Simulation summary

| Formula | Symmetry | Case | Functional | Remark | ω_max(Γ) [1/cm] |
|---|---|---|---|---|---|
| HgGa2S2Se2 | C2 | at 3 GPa | r²SCAN | without LO-TO splitting | 365 |
| SSe3SnTa | P3m1 | [11-20], [1-100] shear strain component = +1.5% | rVV10 | without LO-TO splitting | 302 |